InGaZnO4 in a low-density amorphous state at 5.24 g/cm³, O atom (neighbours Ga at 1.86 Å (which has 4 O), Ga at 1.86 Å (4 O), In at 2.17 Å (5 O)), sample 3, generated by quenching, no defect introduced; HSE06 ΔSCF on r2SCAN geometries (remark: not checked against measurements; a learned potential made the glass); O 1s core-level shift (CLS) from the mean O binding energy in the pristine film: 0.09 eV
α-quartz SiO2 (P3221), B on Si's site next to P on Si's site, charge 0, atom: O with 1 P at 1.46 Å, 1.5 Å from the defect; r2SCAN ΔSCF (remark: such values missed their lab check); O 1s core-level shift relative to the perfect crystal: -1.34 eV; initial-state term of ΔE_B(O 1s) (defective minus perfect crystal): -1.10 eV; core-hole screening component of the oxygen 1s XPS chemical shift vs. the defect-free crystal: -0.24 eV
alpha-aluminium oxide, gallium substitutional on aluminum next to a carbon substitutional on aluminum, charge +1, atom: O with 1 C at 1.30 Å and 1 Al at 2.00 Å, 1.3 Å from the defect; PBEsol ΔSCF on r2SCAN geometries (remark: such values missed their lab check); O 1s core-level shift relative to the perfect crystal: 2.62 eV